Simulation summary

At the r2SCAN level, CaMg2S3 (space group P-3m1) shows a specific heat cv at 298 K of 0.735 J/(g K).
According to r²SCAN+rVV10, Cd₂TeSe (space group I4̄2d, No. 122) has a specific heat cv at 298 K of 0.224 J/(g K).
According to r2SCAN, BeCdGe₂P₄ (space group I4̄, No. 82) has a specific heat cv at 298 K of 0.433 J/(g K).
At the r²SCAN+rVV10 level, copper beryllium tin telluride (Cu₂BeSnTe₄) (space group I4̄, No. 82) shows a specific heat cv at 298 K of 0.244 J/(g K).
According to r2SCAN, Zn(OH)F (space group Pnma) has a specific heat cv at 298 K of 0.688 J/(g K).
According to r2SCAN, banalsite (Na₂BaAl₄Si₄O₁₆) (space group Iba2, No. 45) has a specific heat cv at 298 K of 0.670 J/(g K).
According to r²SCAN+rVV10, Sr5Sb3F (space group I4/mcm) has a specific heat cv at 298 K of 0.264 J/(g K).
At the r²SCAN+U level, aluminum chromium oxide (Al₂CrO₅) (space group C2/c, No. 15) shows a specific heat cv at 298 K of 0.708 J/(g K).
At the r2SCAN level, yttrium manganese indium sulfide (Y₃MnInS₇) (space group P6₃, No. 173) shows a specific heat cv at 298 K of 0.417 J/(g K).
According to r²SCAN+rVV10, mercury tungsten oxide (Hg₂WO₄) (space group C2/c, No. 15) has a specific heat cv at 298 K of 0.215 J/(g K).
At the r²SCAN+rVV10 level, YCu2ScTe4 (space group P2/m) shows a specific heat cv at 298 K of 0.250 J/(g K).
According to r²SCAN+U, K₂CrOF₅ (space group Cmcm, No. 63) has a specific heat cv at 298 K of 0.778 J/(g K).
According to r²SCAN+rVV10, Ba4SrTe5 (space group R-3m) has a specific heat cv at 298 K of 0.193 J/(g K).
According to r²SCAN+rVV10, potassium manganese telluride (K₆MnTe₄) (space group P6₃mc, No. 186) has a specific heat cv at 298 K of 0.336 J/(g K).
At the r²SCAN+U level, sodium lithium iron oxide (Na₂Li₃FeO₄) (space group Pnnm, No. 58) shows a specific heat cv at 298 K of 1.03 J/(g K).
According to r²SCAN+U, K₂FeP₂O₇ (space group P4̄2₁m, No. 113) has a specific heat cv at 298 K of 0.680 J/(g K).
At the r2SCAN level, LiGa(SeO₃)₂ (space group I4̄2d, No. 122) shows a specific heat cv at 298 K of 0.556 J/(g K).
According to r2SCAN, Ag₂CdSiS₄ (space group I4̄2m, No. 121) has a specific heat cv at 298 K of 0.369 J/(g K).
According to r2SCAN, MgTeO₄ (space group Cmmm, No. 65) has a specific heat cv at 298 K of 0.492 J/(g K).
At the r2SCAN level, HfZr₂Ni₄Bi₂Sb₂ (space group I4̄2m, No. 121) shows a specific heat cv at 298 K of 0.206 J/(g K).
At the r²SCAN+rVV10 level, C3H5N9 (space group P-1) shows a specific heat cv at 298 K of 0.961 J/(g K).
According to r2SCAN, Ca3N2 (space group C2/m) has a specific heat cv at 298 K of 0.723 J/(g K).
At the r2SCAN level, BiMgIO₆ (space group P312, No. 149) shows a specific heat cv at 298 K of 0.368 J/(g K).
According to r2SCAN, bismuth zirconium oxide (BiZrO₄) (space group P1̄, No. 2) has a specific heat cv at 298 K of 0.328 J/(g K).